First-principles data

[DFT-r2SCAN] PdPtTi (Pnma, #62): ⟨ε2^inter⟩ (800–2500 nm) = 39
[DFT-HSE06] Au2NiZn (Fm-3m, #225): computed bandgap energy = 0.00 eV
[DFT-r2SCAN] Al2CaGa (Pnma, #62): absorption cross section per unit volume of a small sphere in water from 400 to 700 nm = 10 μm²/μm³, absorption cross section per unit volume of a small sphere in water from 700 to 1350 nm = 4.6 μm²/μm³
[r2SCAN+rVV10] CuPt-ordered In2SbAs (R3m): average In Bader charge = 0.68 e, average Sb Bader charge = -0.55 e, average As Bader charge = -0.81 e